DFT results

A surface Co atom (bonded to 9 Co, and to N and Si of the adsorbate; 0.2 Å above the adsorbate-free surface's top heavy atom; one of 2 alike) beside reacted SiH(NMe2)3 (split into C6H18N3Si (on Co) and H (on Co)) on clean Co(0001) (adsorbate coverage of 1.19 per nm²) was studied in RPBE ΔSCF on r²SCAN+rVV10 geometries (remark: its lab check passed, but had no case like this; other products may be lower; about the mean of a spin-split line), where its XPS chemical shift of Co 2p3/2 from the substrate component equals -0.07 eV.
A surface Co atom (bonded to 7 Si, and to C of the adsorbate; 0.4 Å below the adsorbate-free surface's top heavy atom) beside reacted CF3COOH (split into OH (on Co and Si) and C2F3O (on Co and Si)) on (111)-oriented CoSi₂ with a bare surface ending in the atomic planes Si, Co, Si (adsorbate coverage of 0.91 per nm²) was studied in r²SCAN ΔSCF on r²SCAN+rVV10 geometries (remark: its lab check passed, but had no case like this; other products may be lower), where its XPS chemical shift of Co 2p3/2 from the substrate component equals 0.49 eV, its ΔBE_initial(Co 2p3/2) vs. substrate peak equals 0.56 eV and its final-state (screening) contribution to the Co 2p3/2 binding energy shift from the substrate line equals -0.07 eV.